Relaxed structures from a DFT study of interstitial O near the interface of amorphous Al2O3 on amorphous SiO2

They can include metastable forms and reference structures, such as a clean host or a free molecule. Learned potentials proposed many of the starting structures, and made any amorphous part.

A periodic cell (Al52O149Si35), relaxed in r2SCAN:
236
Lattice="11 0 0 0 11 0 0 0 24.3453" pbc="T T T"
Al 2.31 8.454 0.042
Al 5.309 1.065 0.101
Al 2.435 2.932 0.151
O 2.83 6.368 0.204
Si 7.085 7.476 0.245
O 0.974 1.966 0.291
O 4.108 8.787 0.311
Si 8.848 5.204 0.414
O 4.031 2.214 0.524
Al 5.929 4.868 0.591
O 2.247 10.337 0.613
Al 0.723 0.263 0.786
Al 10.464 2.849 0.775
O 7.586 4.405 1.136
O 9.46 1.521 1.175
O 6.01 6.603 1.161
Al 9.833 7.767 1.235
O 8.073 8.334 1.252
Al 3.746 10.101 1.552
O 5.106 0.207 1.682
O 9.509 6.048 1.667
O 1.824 8.034 1.697
O 2.531 3.714 1.771
Al 2.333 6.349 1.935
O 5.368 4.163 2.087
Al 4.078 3.024 2.217
O 10.87 3.579 2.307
Al 8.48 1.292 2.546
O 10.491 8.591 2.579
O 0.546 10.937 2.558
O 7.459 10.866 2.74
Al 7.405 9.125 2.824
Al 5.397 6.832 2.897
Al 1.229 9.262 2.855
O 7.048 2.307 3.031
Al 7.079 4.151 2.977
Al 10.277 5.122 3.027
O 1.165 5.576 2.985
O 5.798 8.503 2.983
O 3.043 9.93 3.148
Al 5.9 0.89 3.187
O 3.66 6.489 3.162
Al 1.42 3.726 3.271
O 4.393 1.967 3.596
O 8.673 4.402 3.734
O 1.621 2.018 3.917
O 6.33 5.671 3.908
Al 0.239 0.938 4.002
O 9.473 1.331 4.028
O 8.388 8.456 4.1
O 2.898 4.057 4.326
O 10.092 6.346 4.281
Al 10.197 8.054 4.303
O 0.977 8.584 4.491
Al 3.871 10.323 4.634
Al 3.037 5.749 4.727
O 5.564 10.88 4.653
O 0.162 4.055 4.837
Al 3.145 2.34 4.949
Al 9.165 5.242 5.33
O 0.244 10.878 5.487
O 3.007 0.545 5.588
Al 9.021 2.118 5.561
O 10.874 2.795 5.601
O 3.588 8.837 5.573
Al 6.199 5.984 5.721
O 4.394 5.75 5.818
Al 7.906 8.212 5.8
Al 1.906 8.327 5.921
O 7.986 6.389 6.011
Al 6.603 0.047 6.119
O 1.986 6.584 6.062
O 7.101 1.731 6.179
O 8.616 3.716 6.233
O 6.121 7.783 6.175
O 9.862 8.336 6.207
O 8.028 10.018 6.151
Al 9.769 10.315 6.533
Al 1.619 0.139 6.58
O 3.517 2.964 6.659
O 10.333 5.5 6.737
O 9.549 1.12 6.886
O 6.093 4.542 6.91
Al 4.763 8.641 6.852
Al 7.194 3.233 7.13
Al 10.852 3.876 7.054
Al 4.327 4.549 7.232
O 5.628 10.142 7.231
O 1.732 9.489 7.327
O 1.472 4.183 7.64
Al 9.842 6.915 7.632
Al 1.786 5.905 7.745
O 1.312 1.393 7.756
Al 2.49 2.798 8.236
O 3.481 5.83 8.307
O 10.22 10.367 8.276
Al 10.568 1.238 8.415
O 10.135 3.043 8.462
O 0.481 6.955 8.459
O 4.059 8.801 8.492
O 8.78 8.081 8.555
O 8.691 5.632 8.761
O 7.33 3.24 8.926
O 4.264 3.594 8.941
Al 2.463 9.382 8.996
Al 5.757 9.642 8.98
Al 8.969 9.665 9.291
O 7.372 10.406 9.317
Al 8.975 3.995 9.393
Al 7.74 6.955 9.414
O 6.247 7.935 9.624
O 5.102 0.141 9.719
Al 5.81 3.63 9.834
O 1.935 2.719 9.945
O 2.473 10.848 9.968
Al 3.695 5.333 10.11
O 10.875 0.975 10.24
O 1.756 5.433 10.203
Al 0.706 6.87 10.233
O 1.927 8.204 10.285
O 5.627 5.291 10.351
Al 6.709 0.65 10.533
Al 1.624 1.226 10.835
O 8.332 1.246 10.935
O 9.799 4.14 10.921
O 9.491 9.855 10.92
O 5.94 2.409 11.12
O 4.017 6.859 11.105
Al 4.061 10.82 11.105
O 7.789 6.727 11.15
Al 5.867 6.974 11.219
O 10.333 7.244 11.169
Si 9.666 0.403 11.263
Al 1.524 3.944 11.29
Si 2.949 7.977 11.611
O 3.344 4.138 11.679
O 3.716 9.313 11.872
O 5.844 10.908 11.948
O 3.122 0.978 12.062
Si 9.072 7.071 12.148
O 0.963 2.35 12.214
O 7.615 3.985 12.254
Si 9.198 4.29 12.419
Si 6.457 2.965 12.617
O 0.92 4.927 12.635
O 10.184 0.625 12.775
O 2.004 7.363 12.75
O 6.024 7.764 12.788
O 9.29 5.758 13.061
O 8.594 8.238 13.154
Si 10.809 2.014 13.347
O 5.331 3.874 13.339
Si 3.725 4.026 13.278
O 9.75 3.199 13.442
Si 6.115 0.237 13.512
O 6.875 1.687 13.521
Si 1.662 5.978 13.572
Si 3.26 1.101 13.701
Si 7.095 8.401 13.806
O 3.137 2.687 14.004
O 3.103 5.317 14.038
O 6.914 10.007 14.135
O 4.67 0.49 14.189
O 2.135 0.198 14.416
O 0.719 6.417 14.785
O 0.204 1.772 14.885
O 7.034 7.707 15.266
Si 1.095 0.628 15.588
O 0.236 10.393 16.128
Si 0.001 6.513 16.212
O 9.802 5.441 16.427
O 10.377 7.992 16.435
O 1.924 1.273 16.791
Si 6.852 7.81 16.864
Si 10.687 9.354 17.241
O 1.132 6.232 17.318
O 5.397 7.21 17.25
O 7.051 9.39 17.322
O 8.144 1.164 17.572
O 7.815 6.723 17.576
O 1.625 3.672 17.712
Si 8.852 5.505 17.75
O 8.203 3.997 17.92
O 3.15 8.18 17.859
O 9.421 9.955 18.019
Si 1.855 2.142 18.132
Si 7.942 10.571 18.064
Si 1.839 5.168 18.284
O 3.413 5.576 18.281
Si 4.195 7.011 18.281
O 0.724 9.046 18.425
Si 8.012 2.504 18.554
O 3.266 1.997 18.917
Si 2.23 8.956 18.926
O 9.758 6.015 19.001
O 0.73 1.504 19.141
O 2.8 10.437 19.093
O 6.517 2.287 19.179
O 7.283 10.776 19.546
O 1.112 5.187 19.741
O 9.056 2.402 19.817
O 4.676 7.221 19.832
Si 3.341 0.708 19.901
Si 6.343 0.975 20.137
O 4.849 0.423 20.273
Si 10.662 5.679 20.306
O 2.317 8.135 20.321
Si 0.763 1.278 20.769
Si 3.637 7.532 21.048
O 9.695 4.646 21.093
O 2.325 0.985 21.156
Si 9.642 3.062 21.194
O 10.792 0.132 21.341
O 0.191 2.63 21.431
O 10.985 6.774 21.415
O 6.671 1.43 21.622
O 3.317 6.228 21.929
O 4.304 8.655 22.001
O 9.875 8.906 22.126
O 8.768 2.619 22.472
Si 10.996 7.837 22.615
Si 9.986 10.441 22.584
O 8.5 0.038 22.8
Si 7.717 1.446 22.833
O 1.492 8.382 22.893
O 2.443 4.09 23.251
Si 3.373 5.391 23.308
Si 5 9.217 23.314
O 5.052 10.795 23.32
O 6.421 8.453 23.532
O 4.912 4.945 23.594
O 7.967 6.296 23.88
O 10.725 10.462 24.004
O 10.507 7.338 24.077
O 6.86 1.759 24.166
O 9.915 4.213 24.171

A periodic cell (Al52O149Si35), relaxed in r2SCAN:
236
Lattice="11 0 0 0 11 0 0 0 24.3453" pbc="T T T"
O 2.862 6.47 0.131
O 1.014 1.98 0.221
Si 7.174 7.439 0.152
O 4.201 8.822 0.274
Si 8.927 5.217 0.394
Al 5.982 4.813 0.516
O 2.363 10.37 0.519
Al 0.843 0.265 0.661
Al 10.522 2.851 0.709
O 9.468 1.568 1.111
O 7.662 4.401 1.095
O 6.132 6.557 1.092
O 8.114 8.377 1.142
Al 9.876 7.819 1.214
Al 3.831 10.14 1.531
O 5.074 0.378 1.645
O 2.702 3.473 1.659
O 9.537 6.094 1.66
O 1.849 8.121 1.653
Al 2.362 6.462 1.819
O 5.46 4.148 2.036
O 10.902 3.579 2.306
O 0.645 10.977 2.441
Al 8.478 1.353 2.48
O 10.53 8.621 2.585
Al 4.096 3.389 2.69
Al 7.395 9.177 2.723
O 7.469 10.92 2.695
O 1.256 5.514 2.81
Al 5.488 6.867 2.773
O 5.778 8.562 2.796
O 3.759 6.465 2.947
Al 1.272 9.302 2.868
Al 1.528 3.688 3.004
Al 7.158 4.18 2.954
Al 10.328 5.185 2.989
O 7.088 2.352 3.068
O 3.074 9.941 3.119
Al 5.895 0.934 3.196
O 4.477 2.037 3.71
O 8.767 4.446 3.696
Al 0.284 0.993 3.823
O 9.595 1.531 3.861
O 6.314 5.687 3.87
O 1.595 2.159 3.98
O 8.314 8.416 3.978
O 3.082 4.074 4.072
O 10.215 6.358 4.3
Al 10.161 8.115 4.304
Al 3.128 5.807 4.505
O 0.963 8.743 4.559
O 5.51 10.845 4.614
Al 3.833 10.265 4.667
Al 3.183 2.321 4.982
O 0.194 0.03 5.335
Al 9.382 2.581 5.279
O 10.785 3.645 5.37
Al 9.176 5.315 5.376
O 1.879 6.631 5.355
O 2.993 0.589 5.531
O 3.518 8.824 5.64
Al 6.208 6.056 5.709
Al 7.887 8.313 5.737
O 4.32 5.803 5.767
O 7.963 6.483 5.89
O 9.766 8.655 5.996
O 8.351 3.768 6.078
Al 1.811 8.267 6.093
O 7.862 10.149 6.055
Al 6.393 0.096 6.193
O 6.076 7.822 6.193
Al 9.619 10.489 6.313
Al 1.552 0.278 6.48
O 6.494 1.757 6.509
O 9.52 1.363 6.561
O 3.476 3.075 6.614
O 10.249 5.669 6.824
O 6.053 4.672 6.912
Al 4.678 8.605 6.919
Al 10.982 4.105 7.043
Al 7.052 3.242 7.107
Al 4.314 4.639 7.225
O 1.646 9.765 7.243
O 5.486 10.121 7.305
O 1.198 1.62 7.56
O 1.57 4.368 7.693
O 1.768 7.533 7.744
O 9.983 10.602 8.078
Al 10.448 1.401 8.209
Al 2.474 2.87 8.163
Al 9.76 6.625 8.155
O 10.085 3.204 8.35
O 3.692 5.882 8.377
Al 1.828 5.944 8.466
O 8.784 8.055 8.621
O 3.995 8.777 8.594
Al 2.225 9.039 8.815
O 7.274 3.234 8.916
O 8.437 5.614 8.859
O 4.311 3.624 8.976
Al 5.641 9.623 9.059
O 0.114 6.318 9.193
Al 8.897 9.739 9.155
O 7.273 10.386 9.244
Al 8.867 3.962 9.408
Al 7.626 7.027 9.523
O 6.152 7.947 9.765
O 2.194 10.636 9.823
O 2.009 2.646 9.863
Al 5.843 3.551 9.923
O 5.048 0.078 9.959
O 10.805 1.117 10.046
Al 3.933 5.316 10.149
O 2.082 5.322 10.151
O 5.751 5.23 10.486
O 1.891 7.963 10.466
Al 6.736 0.577 10.565
Al 1.482 1.174 10.666
O 8.326 1.395 10.662
Al 0.656 6.595 10.85
O 9.49 9.975 10.756
Al 3.643 10.661 10.853
O 9.591 4.21 10.966
Si 9.613 0.529 11.072
Al 1.713 3.879 11.211
O 5.924 2.341 11.252
O 4.092 6.767 11.266
O 7.806 6.873 11.262
Al 5.906 6.986 11.416
O 10.38 7.481 11.581
Si 3.013 7.911 11.69
O 3.418 3.995 11.765
O 3.797 9.266 11.817
O 2.831 0.812 11.92
O 6.617 10.617 12
O 0.926 2.488 12.095
O 0.961 5.304 12.256
Si 9.029 7.192 12.349
O 7.527 3.944 12.492
Si 9.081 4.341 12.495
O 10.129 0.773 12.586
Si 6.405 2.865 12.779
O 2.231 7.412 13.018
O 5.997 7.66 13.031
Si 10.81 2.09 13.243
O 9.179 5.796 13.16
Si 3.677 3.823 13.366
O 8.526 8.336 13.353
Si 6.253 0.083 13.468
Si 3.191 0.879 13.533
O 9.849 3.334 13.478
O 5.268 3.731 13.55
Si 1.664 5.993 13.586
O 4.661 0.312 13.698
O 6.871 1.598 13.666
O 3.073 2.435 13.953
Si 7.041 8.367 14.037
O 2.884 5.038 14.097
O 2.159 10.98 14.382
O 6.728 9.921 14.467
O 0.293 1.705 14.72
O 0.602 6.275 14.735
O 7.141 7.597 15.45
Si 1.104 0.543 15.489
O 0.13 10.407 16.057
Si 10.994 6.44 16.221
O 9.745 5.444 16.47
O 10.484 7.954 16.468
O 1.944 1.188 16.691
Si 6.876 7.736 17.026
Si 10.711 9.362 17.222
O 1.158 6.075 17.264
O 5.412 7.098 17.286
O 7.029 9.316 17.489
O 8.183 1.094 17.629
O 1.599 3.543 17.726
Si 8.873 5.459 17.844
O 7.824 6.678 17.8
O 3.095 7.987 17.786
O 8.253 3.941 17.968
O 9.43 9.866 18.046
Si 1.863 1.999 18.07
Si 7.961 10.512 18.154
Si 1.865 5.041 18.268
O 3.445 5.428 18.26
Si 4.183 6.884 18.272
O 0.833 9.207 18.358
Si 8.061 2.448 18.592
Si 2.321 8.923 18.837
O 3.266 1.883 18.875
O 3.143 10.294 18.941
O 0.737 1.287 19.028
O 9.838 5.922 19.066
O 6.56 2.265 19.201
O 7.329 10.768 19.643
O 1.197 5.126 19.747
Si 3.427 0.589 19.845
O 4.644 7.185 19.809
O 9.111 2.344 19.851
Si 6.407 0.996 20.215
O 2.314 8.167 20.272
O 4.902 0.498 20.401
Si 10.76 5.595 20.356
Si 0.776 1.088 20.657
O 2.309 0.69 21.032
Si 3.62 7.554 21.02
Si 9.787 2.951 21.207
O 9.839 4.54 21.165
O 10.717 0.043 21.263
O 0.345 2.499 21.305
O 0.078 6.705 21.453
O 6.816 1.537 21.651
O 3.312 6.244 21.887
O 4.289 8.684 21.967
O 9.889 8.816 22.149
O 9.027 2.458 22.546
Si 0.067 7.801 22.622
Si 9.981 10.367 22.555
O 1.538 8.423 22.85
O 8.49 10.929 22.82
Si 7.835 1.405 22.882
O 2.356 4.198 23.274
Si 3.368 5.428 23.273
Si 5.104 9.164 23.254
O 5.411 10.695 23.283
O 6.448 8.262 23.368
O 4.898 4.967 23.578
O 8.093 6.281 23.811
O 10.777 10.46 23.947
O 4.038 2.068 24.145
O 10.63 7.332 24.111
O 6.977 1.771 24.199
O 10.025 4.261 24.166
Al 5.385 1.069 24.317
Al 2.556 2.85 24.315
Al 2.392 8.531 24.325

A periodic cell (Al52O149Si35), relaxed in r2SCAN:
236
Lattice="11 0 0 0 11 0 0 0 24.3453" pbc="T T T"
Al 2.431 8.286 0.044
O 2.925 6.323 0.11
Al 5.307 1.036 0.211
Al 2.585 2.983 0.177
Si 7.184 7.403 0.229
O 4.24 8.63 0.341
O 1.163 1.972 0.412
Si 8.983 5.138 0.436
Al 6.063 4.768 0.598
O 2.423 10.189 0.633
O 4.079 2.22 0.714
Al 0.993 0.213 0.753
Al 10.603 2.825 0.789
O 6.133 6.515 1.15
O 9.49 1.594 1.155
O 7.728 4.34 1.182
Al 9.903 7.7 1.249
O 8.149 8.273 1.251
Al 3.907 9.914 1.611
O 5.177 0.116 1.747
O 2.641 4.001 1.689
O 9.658 5.975 1.697
O 1.871 7.848 1.683
Al 2.474 6.136 1.87
O 5.506 4.133 2.131
O 0.035 3.652 2.276
Al 4.096 3.181 2.445
Al 8.543 1.273 2.517
O 0.686 10.843 2.497
O 10.531 8.557 2.58
O 7.54 10.844 2.735
Al 1.308 9.125 2.822
Al 7.441 9.106 2.784
Al 5.512 6.763 2.868
O 5.835 8.464 2.894
Al 7.194 4.091 3.01
O 7.139 2.259 3.132
Al 10.402 5.099 3.137
O 3.796 6.404 3.081
Al 5.951 0.84 3.234
O 1.392 5.602 3.232
O 3.104 9.78 3.168
Al 1.527 3.694 3.263
O 4.477 1.896 3.628
O 8.834 4.261 3.789
Al 0.357 0.832 3.909
O 9.644 1.368 3.924
O 1.687 1.988 3.89
O 6.473 5.64 3.937
O 3.165 3.935 4.114
O 8.379 8.462 4.1
O 10.028 6.355 4.295
Al 10.186 8.067 4.313
O 0.973 8.564 4.494
Al 2.967 5.705 4.591
Al 3.89 10.239 4.658
O 5.582 10.782 4.662
O 0.442 4.15 4.77
Al 3.235 2.252 4.954
Al 9.261 2.34 5.35
Al 9.058 5.276 5.351
O 0.254 10.886 5.454
O 3.017 0.491 5.591
O 10.961 3.013 5.591
O 3.544 8.789 5.62
O 4.333 5.692 5.731
Al 6.155 5.973 5.733
Al 7.857 8.252 5.796
Al 1.862 8.3 5.942
O 8.443 3.687 6.147
O 7.965 6.441 6.085
O 1.959 6.557 6.067
O 6.057 7.758 6.125
O 7.965 10.055 6.148
Al 6.493 0.038 6.21
O 9.835 8.375 6.185
Al 9.7 10.415 6.438
O 6.615 1.705 6.496
Al 1.604 0.131 6.582
O 3.436 2.989 6.619
O 9.504 1.243 6.704
O 10.267 5.463 6.699
Al 4.702 8.546 6.898
O 6.055 4.602 6.965
Al 10.881 3.926 7.146
Al 7.092 3.201 7.151
Al 4.284 4.555 7.195
O 1.672 9.489 7.343
O 5.57 10.028 7.261
Al 9.783 6.915 7.589
O 1.261 1.423 7.718
O 1.478 4.222 7.709
Al 1.804 5.941 7.758
Al 2.485 2.803 8.248
O 10.089 10.481 8.187
Al 10.498 1.283 8.347
O 3.496 5.856 8.3
O 10.063 3.066 8.443
O 0.435 6.942 8.428
O 8.74 8.106 8.52
O 3.98 8.755 8.534
O 8.69 5.664 8.755
O 4.207 3.574 8.911
O 7.291 3.292 8.953
Al 2.401 9.381 9.011
Al 5.68 9.615 9.003
Al 8.899 9.703 9.226
O 7.291 10.395 9.319
Al 8.91 4.023 9.398
Al 7.72 6.979 9.403
O 6.201 7.913 9.614
O 5.024 0.128 9.717
Al 5.75 3.631 9.821
O 1.891 2.72 9.944
O 2.401 10.853 9.971
Al 3.654 5.351 10.116
O 10.813 1.011 10.188
O 1.726 5.447 10.191
Al 0.651 6.865 10.208
O 1.858 8.205 10.292
O 5.554 5.278 10.366
Al 6.638 0.651 10.515
Al 1.554 1.231 10.827
O 9.477 9.865 10.838
O 8.267 1.239 10.905
O 9.759 4.144 10.915
O 5.875 2.408 11.108
O 7.742 6.709 11.134
O 3.967 6.873 11.109
O 10.28 7.23 11.146
Al 3.994 10.826 11.113
Si 9.616 0.412 11.208
Al 5.824 6.961 11.213
Al 1.48 3.948 11.286
Si 2.889 7.98 11.615
O 3.292 4.143 11.678
O 3.651 9.319 11.877
O 5.783 10.913 11.939
O 3.054 0.975 12.076
Si 9.027 7.062 12.129
O 0.905 2.351 12.207
O 7.568 3.981 12.23
Si 9.15 4.286 12.412
Si 6.404 2.968 12.599
O 0.869 4.935 12.622
O 10.132 0.617 12.725
O 1.952 7.37 12.759
O 5.993 7.765 12.775
O 9.235 5.756 13.055
O 8.563 8.257 13.106
Si 10.747 1.996 13.331
O 5.284 3.88 13.329
Si 3.676 4.032 13.276
O 9.696 3.19 13.433
Si 6.071 0.244 13.5
O 6.832 1.693 13.503
Si 1.606 5.982 13.57
Si 3.215 1.108 13.712
Si 7.073 8.412 13.779
O 3.09 2.695 14.006
O 3.047 5.321 14.036
O 6.878 10.015 14.113
O 4.632 0.502 14.187
O 2.112 0.216 14.469
O 0.652 6.421 14.774
O 0.12 1.726 14.87
O 7.063 7.718 15.238
Si 1.047 0.642 15.619
Si 10.963 6.535 16.214
O 0.249 10.38 16.186
O 10.319 8.006 16.448
O 9.787 5.441 16.453
O 1.82 1.348 16.823
Si 6.865 7.843 16.831
O 5.38 7.305 17.184
O 1.131 6.31 17.296
Si 10.677 9.341 17.286
O 7.091 9.419 17.286
O 8.142 1.19 17.621
O 7.776 6.726 17.568
O 1.717 3.778 17.676
Si 8.825 5.52 17.767
O 3.197 8.352 17.903
O 8.174 4.016 17.967
Si 1.859 2.253 18.14
O 9.433 9.981 18.073
Si 7.948 10.587 18.081
Si 1.86 5.27 18.27
O 3.417 5.725 18.288
Si 4.221 7.145 18.266
O 0.701 8.966 18.465
Si 7.996 2.522 18.611
O 3.284 2.023 18.876
O 9.735 6.06 19.002
Si 2.203 9.001 18.995
O 0.724 1.763 19.214
O 2.599 10.528 19.235
O 6.513 2.281 19.258
O 7.251 10.749 19.547
O 1.113 5.253 19.718
O 4.771 7.321 19.798
Si 3.304 0.79 19.93
O 9.043 2.442 19.869
O 4.805 0.404 20.242
Si 6.316 0.935 20.167
Si 10.667 5.748 20.292
O 2.384 8.123 20.347
Si 0.761 1.393 20.812
Si 3.737 7.545 21.035
O 9.742 4.705 21.1
O 10.912 0.093 21.233
O 2.345 1.205 21.195
Si 9.557 3.139 21.256
O 10.976 6.873 21.374
O 0.038 2.58 21.634
O 6.626 1.282 21.682
O 3.488 6.187 21.864
O 4.373 8.646 22.031
O 9.916 8.986 22.215
O 8.505 2.858 22.447
Si 0.031 7.875 22.629
Si 10.117 10.542 22.556
O 8.688 0.254 22.799
Si 7.691 1.518 22.857
O 1.548 8.347 22.922
O 2.608 4.026 23.176
Si 3.524 5.341 23.238
Si 5.091 9.16 23.356
O 5.097 10.738 23.435
O 6.524 8.389 23.516
O 5.046 4.888 23.595
O 8.084 6.215 23.899
O 10.93 10.618 23.925
O 10.542 7.318 24.069
O 6.838 1.763 24.209
O 10.051 4.168 24.155

A periodic cell (Al52O149Si35, charge -1, net moment 1 μB), relaxed in r2SCAN:
236
Lattice="11 0 0 0 11 0 0 0 24.3453" pbc="T T T"
Al 5.4 1.022 0.018
Al 2.596 2.814 0.042
Al 2.416 8.447 0.055
O 2.891 6.411 0.226
Si 7.177 7.392 0.235
O 1.059 1.926 0.279
O 4.226 8.761 0.338
Si 8.928 5.151 0.427
Al 5.975 4.785 0.584
O 2.386 10.301 0.556
Al 0.874 0.205 0.708
Al 10.555 2.79 0.753
O 9.5 1.502 1.131
O 7.659 4.347 1.128
O 6.122 6.522 1.165
O 8.128 8.306 1.236
Al 9.89 7.757 1.278
Al 3.836 10.09 1.583
O 5.107 0.293 1.683
O 2.724 3.467 1.72
O 9.573 6.021 1.678
O 1.857 8.047 1.717
Al 2.402 6.399 1.936
O 5.471 4.151 2.125
O 10.947 3.526 2.325
Al 8.505 1.287 2.496
O 0.674 10.879 2.481
O 10.531 8.554 2.651
O 7.502 10.852 2.739
Al 4.109 3.372 2.761
Al 7.443 9.109 2.829
O 1.275 5.47 2.914
Al 5.521 6.786 2.892
O 5.838 8.475 2.932
Al 7.207 4.125 2.994
Al 10.366 5.117 3.01
Al 1.281 9.197 2.962
O 7.109 2.29 3.075
Al 1.544 3.634 3.075
O 3.769 6.42 3.108
Al 5.918 0.871 3.223
O 3.102 9.851 3.174
O 4.504 1.984 3.725
O 8.829 4.34 3.706
Al 0.3 0.9 3.854
O 9.617 1.453 3.883
O 6.491 5.653 3.909
O 1.61 2.069 4.008
O 3.063 4.005 4.145
O 8.386 8.395 4.105
O 10.225 6.277 4.32
Al 10.215 8.015 4.388
O 1.001 8.527 4.601
Al 3.147 5.726 4.697
Al 3.878 10.153 4.723
O 5.544 10.79 4.652
Al 3.213 2.225 4.997
Al 9.411 2.507 5.293
O 10.8 3.597 5.358
Al 9.26 5.203 5.391
O 0.194 10.942 5.353
O 3.019 0.495 5.536
O 4.541 5.563 5.69
O 3.542 8.692 5.681
Al 6.322 5.939 5.766
Al 7.889 8.275 5.838
O 2.084 6.384 5.927
O 8.102 6.434 6.045
O 8.378 3.707 6.071
O 7.936 10.107 6.078
Al 6.439 0.04 6.228
O 6.119 7.709 6.229
Al 1.802 8.184 6.164
O 9.81 8.431 6.196
Al 9.668 10.49 6.363
Al 1.56 0.226 6.468
O 9.511 1.344 6.618
O 6.511 1.689 6.593
O 3.573 2.952 6.609
O 10.355 5.604 6.843
Al 0.034 4.035 7.038
O 6.206 4.613 7.039
Al 4.699 8.481 6.975
Al 7.149 3.148 7.163
Al 4.465 4.499 7.197
O 1.682 9.724 7.234
O 5.528 10.005 7.28
O 1.219 1.573 7.547
O 1.647 4.258 7.591
Al 9.567 6.913 7.67
Al 2.093 5.941 7.814
O 1.544 7.577 7.97
Al 2.547 2.808 8.142
O 10.016 10.569 8.112
Al 10.461 1.393 8.216
O 3.821 5.885 8.214
O 10.126 3.213 8.355
O 8.466 8.193 8.411
O 3.934 8.784 8.601
O 8.482 5.73 8.75
O 4.311 3.589 8.925
Al 2.168 9.086 8.871
O 7.353 3.259 8.973
O 10.766 7.004 9.046
Al 5.611 9.659 9.055
Al 8.819 9.773 9.127
O 7.23 10.499 9.228
Al 8.922 4.107 9.326
Al 7.589 7.064 9.455
O 1.962 2.692 9.814
O 6.109 7.996 9.76
O 2.158 10.709 9.817
O 4.992 0.138 9.883
Al 5.841 3.619 9.87
O 1.888 5.458 9.859
O 10.768 1.127 10.05
Al 3.829 5.401 10.024
O 5.674 5.298 10.403
Al 6.687 0.647 10.543
O 1.842 8.111 10.523
Al 0.642 6.733 10.6
Al 1.451 1.244 10.664
O 9.432 9.963 10.734
O 8.297 1.389 10.798
Al 3.622 10.717 10.821
O 9.661 4.319 10.892
Si 9.596 0.507 11.085
Al 1.608 4.012 11.053
O 5.87 2.37 11.172
O 4.004 6.821 11.198
O 7.774 6.877 11.197
Al 5.844 7.013 11.344
O 10.357 7.452 11.53
O 3.333 4.127 11.601
Si 2.984 7.995 11.704
O 3.799 9.337 11.807
O 2.834 0.881 11.89
O 0.903 2.583 12.044
O 6.462 10.664 11.956
O 0.999 5.441 12.117
O 7.52 3.959 12.316
Si 8.998 7.187 12.284
Si 9.071 4.369 12.401
O 10.224 0.741 12.569
Si 6.383 2.911 12.672
O 5.955 7.683 12.967
O 9.128 5.799 13.121
O 2.251 7.527 13.07
Si 10.81 2.123 13.193
Si 3.639 3.917 13.2
O 8.49 8.332 13.296
Si 6.194 0.136 13.438
O 9.779 3.32 13.386
O 5.236 3.826 13.371
Si 3.175 0.964 13.499
Si 1.649 6.077 13.489
O 6.82 1.66 13.601
O 4.623 0.378 13.768
O 3.065 2.538 13.845
O 2.874 5.113 13.979
Si 7.001 8.394 13.967
O 2.123 0.075 14.336
O 6.719 9.958 14.4
O 0.264 1.782 14.701
O 0.579 6.266 14.663
O 7.062 7.634 15.396
Si 1.079 0.61 15.457
O 0.149 10.444 16.045
Si 0.011 6.454 16.158
O 10.511 7.974 16.407
O 9.77 5.456 16.453
O 1.929 1.238 16.663
Si 6.866 7.766 16.981
O 1.183 6.096 17.2
Si 10.73 9.371 17.187
O 5.421 7.127 17.33
O 7.036 9.347 17.439
O 8.19 1.122 17.598
O 1.594 3.57 17.72
O 7.845 6.713 17.724
Si 8.888 5.492 17.818
O 3.105 8.001 17.835
O 8.264 3.971 17.963
O 9.439 9.88 17.995
Si 1.872 2.028 18.054
Si 7.975 10.533 18.11
Si 1.862 5.074 18.237
O 3.448 5.438 18.248
Si 4.189 6.891 18.307
O 0.82 9.174 18.352
Si 8.075 2.469 18.576
O 3.288 1.899 18.834
Si 2.303 8.924 18.875
O 0.761 1.319 19.03
O 3.082 10.319 18.96
O 9.828 5.977 19.053
O 6.581 2.277 19.201
O 7.354 10.774 19.604
O 1.182 5.177 19.71
Si 3.434 0.621 19.828
O 9.13 2.344 19.823
O 4.622 7.146 19.858
Si 6.426 0.989 20.194
O 4.92 0.481 20.338
Si 10.747 5.62 20.344
O 2.318 8.178 20.318
Si 0.804 1.135 20.664
O 2.347 0.778 21.036
O 9.809 4.552 21.118
Si 3.606 7.524 21.078
Si 9.774 2.964 21.192
O 10.772 0.063 21.261
O 0.338 2.537 21.304
O 0.081 6.68 21.484
O 6.81 1.482 21.65
O 3.294 6.215 21.949
O 4.317 8.627 22.022
O 9.963 8.826 22.118
O 8.992 2.467 22.511
Si 10.038 10.37 22.549
Si 0.087 7.784 22.653
O 8.541 10.922 22.795
Si 7.841 1.377 22.877
O 1.58 8.341 22.91
O 2.372 4.155 23.333
Si 3.374 5.39 23.338
Si 5.118 9.12 23.316
O 5.393 10.657 23.312
O 6.478 8.243 23.449
O 4.915 4.945 23.622
O 8.086 6.235 23.872
O 10.832 10.453 23.935
O 10.597 7.344 24.13
O 6.998 1.707 24.205
O 4.087 2.058 24.227
O 10.017 4.185 24.193
